Calculated properties

Boltzmann equation in the hybrid HSE06, with Ga's mass set to 27 gives monoclinic GaAlO3 (C2/m) (temperature: 300, grain: 20, mass of: Ga, mass: 27.0) an average lattice thermal conductivity at 300 K for a grain size of 20 nm (BTE, HSE06, atomic mass of one element changed) of 10.62 W/m-K.
Boltzmann equation in the hybrid HSE06, with Al's mass set to 10.8 predicts that aluminium tantalate (I4<sub>1</sub>md, tetragonal) (temperature: 300, grain: 20, mass of: Al, mass: 10.8) has an average lattice thermal conductivity at 300 K for a grain size of 20 nm (BTE, HSE06, atomic mass of one element changed) of 4.82 W/m-K.